Crystal	Symmetry	Case	Functional	Remark	Result
protolytic elimination of H₂ from SiH₄ + HI to form SiH₃I in the gas phase	-	-	ωB97M-V//ωB97X-D3(BJ)	-	ΔHr(T = 298 K) -60.9 kJ mol⁻¹; reaction free energy ΔG at 100 °C and 1 bar -57.2 kJ mol⁻¹; reaction free energy ΔG at 200 °C and 1 bar -56.6 kJ mol⁻¹; reaction free energy ΔG at 300 °C and 1 bar -56.3 kJ mol⁻¹; reaction free energy ΔG at 400 °C and 1 bar -56.0 kJ mol⁻¹
unsupported (110) slab of rutile SnO₂ (space group P42/mnm) containing 3 cation layers	-	clean slab	r²SCAN+rVV10	this method missed its lab check	Δd_1,2/d_bulk (cation layers counted from the surface, average of both surfaces) 1.2 %
bare (100) face of TiN	-	reaction [C5H4N]* + MoO2Cl2 → Cl* + [C5H4N]MoO2Cl* at a full inhibitor layer of pyridine (bound by pyridine → C5H4N* + ½ H2; 4.5 per nm²), less one molecule per cell,, A = 1.78 nm², P = 10 Pa	transition-state theory on rev-vdW-DF2//r²SCAN+rVV10	not checked against measurements; from a constrained structure, not a true saddle; in the adsorbed product the ligand only bridges to the surface; the adsorbed precursor is ionized, so this holds only at about one per cell; the product can fall back, so it assumes a further step that takes 1 s; the top may be a constrained point on the way into the layer; with estimated vibrations	log10 of the net rate per site in s⁻¹ at 250 °C, ignoring competing reactions -9.8; log10 of the net rate per site in s⁻¹ at 400 °C, ignoring competing reactions -10.8; log10 of the net rate per site in s⁻¹ at 550 °C, ignoring competing reactions -11.4
freestanding Hf₀.₅Zr₀.₅O₂ membrane with (011) faces and 8 cation layers, derived from the monoclinic P21/c polymorph	-	alternating planes of hafnium and zirconium, 2 by 1 cell, pristine surfaces	r²SCAN+rVV10	not checked against measurements	average surface M–O_2c bond length 1.98 Å; avg. Bader charge of surface O (CN = 2) -1.21 e; average surface M–O_3c bond length 2.12 Å; avg. Bader charge of surface O (CN = 3) -1.32 e
gas-phase reaction SiMe3(NC4H8) + H2O → SiMe3(OH) + pyrrolidine	-	NC4H8: pyrrolidino	transition-state theory on ωB97M(2)//PBE0-D3(BJ)	not checked against measurements; the barrier from the reactants' complex may be much higher	lg(k′/s⁻¹) at 200 °C and 100 Pa coreactant partial pressure, pseudo-first-order -7.4; lg(k′/s⁻¹) at 300 °C and 100 Pa coreactant partial pressure, pseudo-first-order -5.8; lg(k′/s⁻¹) at 400 °C and 100 Pa coreactant partial pressure, pseudo-first-order -4.6
amorphous indium gallium zinc oxide with an atomic ratio of In:Ga:Zn = 1:4:1	-	Ga atom (neighbours O at 1.91, 1.91, 1.94, 1.98 and 2.00 Å; nearest metal Ga at 2.91 Å; 4.72 Å from the defect) at an O vacancy (charge +1; the missing O was bonded to 3 Ga; nearest metals Ga at 1.8 Å, Ga at 2.0 Å, Ga at 2.2 Å, Ga at 3.1 Å and Zn at 3.1 Å)	HSE06 on r²SCAN geometries	a learned potential made the glass; it may ionize in a larger cell; this form is never the stable one in HSE06	s-orbital spin population in the atom's PAW sphere 0.008 electrons; p-projected spin density integrated over the atomic PAW sphere 0.005 electrons; d-projected spin population within the atomic PAW sphere 0.001 electrons
GaP	-	B atom occupying a Ga lattice site (B_Ga), neutral defects, 1 × 10²⁰ cm⁻³, 300 K, RTA	PBEsol (partly with r²SCAN force constants) + T-matrix and Boltzmann transport	the same calculation in r2SCAN missed its lab check	frequency at which the cumulative κL reaches 50% of its total 1.7 THz; phonon mean free path (MFP) at which cumulative κ reaches 50% of the total 600 nm
an isolated pair of neutral Cd and Sn atoms	-	lowest electronic state found, the interaction energy over the bare nuclei's repulsion	scalar-relativistic r²SCAN	not checked against measurements	screening function φ(1.4 Å) 0.00197; screening function φ(1.5 Å) 0.00137; screening function φ(1.6 Å) 0.000950; screening function φ(1.8 Å) 0.000440; screening function φ(2 Å) 0.000179; screening function φ(2.2 Å) 4.37e-05
amorphous indium gallium zinc oxide with an atomic ratio of In:Ga:Zn = 2:2:1	-	Ga atom (neighbours O at 1.82, 1.84, 1.85 and 1.87 Å; nearest metal Ga at 3.16 Å), pristine structure from quench run 3	r²SCAN ΔSCF	not checked against measurements; a learned potential made the glass	ΔEB(Ga 2p) with respect to the pristine-film Ga average -0.16 eV
Cl-terminated Si₀.₅Ge₀.₅(100)-(2×1) surface with one Cl per dimer atom	-	etch step (*Si)SiCl3 + *Ge-Cl → *Si-*Ge + SiCl4(g) (SiCl4 leaving, with a neighbour's Cl; once the site has reacted with 2 Cl2), 1.22 nm² slab cell	RPBE//r²SCAN+rVV10	r2SCAN+rVV10 missed its lab check on barriers; includes the strain of a crowded layer; one random arrangement of the alloy	forward activation energy 0.12 eV
C	Fd3̄m, cubic	intrinsic-type stacking fault on the (111) plane, 3% tensile strain normal to the plane, including the work done against the constant normal stress, periodic repeat of 49 Å	TASK on r²SCAN geometries	not checked against measurements; a shift away from the gap comes only from the repetition	calculated band gap reduction 0.004 eV; valence band maximum relative to that of the perfect crystal 0.040 eV; E_CBM − E_CBM(perfect crystal) 0.036 eV
the aqueous cleavage of the Si-C bond of Si(OH)3-CH2OH (a cluster model of a low-k film, as made or after a plasma) by water	-	3 further explicit waters, in pure water, associative path	PBE0-D3(BJ)/SMD//B3LYP-D4	this method missed its lab check	Gibbs energy of activation at 25 °C taken as the largest increase from the reactants or any preceding minimum 169.9 kJ mol⁻¹; log10(k_Eyring/s⁻¹) per bond at 25 °C in pure water -17.0
(001)-oriented SrRuO₃/P4mm-PbTiO₃/SrRuO₃ heterostructure with RuO₂-terminated electrodes under short-circuit boundary conditions	-	ferroelectric thickness 17 cation layers, PbO terminal planes, -3% strain along both in-plane axes, cubic perovskite SrRuO₃ contacts strained to match the film, ideally abrupt interfaces, one domain	r²SCAN+rVV10	not checked against measurements; carriers spilled into the film in r2SCAN+rVV10, so barriers and fields reflect a pinned band edge, not the interface	P⊥(mid-film)/P⊥(bulk) 90 %
gas-phase reaction Hhfac → hfac + H	-	Hhfac: hexafluoroacetylacetone (enol), hfac: hexafluoroacetylacetonate	optB88-vdW//PBE0-D3(BJ)	not checked against measurements	ΔHr(T = 298 K) 414.2 kJ mol⁻¹
low-density amorphous InGaZnO₄ (5.24 g/cm³)	-	In atom (neighbours O at 2.11, 2.12, 2.14, 2.17 and 2.18 Å; nearest metal Zn at 3.02 Å; 3.35 Å from the defect) at interstitial H (charge 0; as H on metal; nearest metals Zn at 1.7 Å, Zn at 2.3 Å, Zn at 2.9 Å, Ga at 3.1 Å and In at 3.4 Å)	HSE06 on r²SCAN geometries	a learned potential made the glass; this form is never the stable one in HSE06	s-orbital spin population in the atom's PAW sphere -0.001 electrons; p-projected spin density integrated over the atomic PAW sphere -0.001 electrons; d-projected spin population within the atomic PAW sphere 0.000 electrons
NiSi	Pnma, orthorhombic	vacancy on the Si sublattice (V_Si)	r²SCAN	not checked against measurements	migration volume for diffusion along [100] 4.8 Å^3; Vineyard attempt frequency along a 8.4 THz; magnitude of the unstable-mode frequency at the saddle point along the a direction 4.6 THz